Calculations on a surface Al atom (bonded to 4 O, and to N of the adsorbate; 1.6 Å below the adsorbate-free surface's top heavy atom) beside intact adsorbed pyridine on hydroxylated α-Al2O3(0001), with 5.1 terminal OH and 5.1 bridging OH per nm² (coverage 0.73 per nm²) with HSE06 ΔSCF on r²SCAN+rVV10 geometries (remark: its calibration, in a metal, may not carry over; a bond of the surface opens) yield a core-level Al 2p3/2 binding energy (from the vacuum level of the adsorbate-free surface, calibrated to one measured line) of 80.17 eV.
With r²SCAN ΔSCF on r²SCAN+rVV10 geometries, we obtain for a surface Al atom (bonded to 9 Al, and to Zr of the adsorbate; 0.1 Å above the adsorbate-free surface's top heavy atom; one of 2 alike) beside intact adsorbed Zr(NMe2)4 on clean Al(111) (coverage 0.91 per nm²) (remark: its lab check passed, but had no case like this) a core-level Al 2p3/2 binding energy (from the Fermi level, calibrated to one measured line) of 72.42 eV, a core-level Al 2p3/2 binding-energy shift (relative to the substrate's own line) of -0.23 eV, an initial-state part of the Al 2p3/2 shift (relative to the substrate's own line) of -0.20 eV and a final-state (screening) part of the Al 2p3/2 shift (relative to the substrate's own line) of -0.03 eV.